First-principles data

ScCoAs2 (P4/nmm, tetragonal) by r²SCAN -> interband part of Im ε(ω) at a photon energy of 0.5 eV 125, interband part of Im ε(ω) at a photon energy of 0.75 eV 73, interband part of Im ε(ω) at a photon energy of 1 eV 37, interband part of Im ε(ω) at a photon energy of 1.25 eV 27, interband part of Im ε(ω) at a photon energy of 1.5 eV 24, interband part of Im ε(ω) at a photon energy of 2 eV 16
SrAu12 (I4/mmm, tetragonal) by r²SCAN -> average Sr Bader charge 1.53 e, average Au Bader charge -0.13 e
C10H9BrO5 (P-1, triclinic) by r2SCAN with spin–orbit coupling -> valence-band spin splitting Δv 0.00 meV, k-linear spin-splitting coefficient of the valence band 0.00 eV Å, magnitude of the conduction-band spin splitting 0.00 meV, spin-splitting parameter α of the conduction band 0.00 eV Å
La2MgRh3Si4 (P-4m2) by r²SCAN -> worst-axis ρ0λ 35.0 ×10⁻¹⁶ Ω m²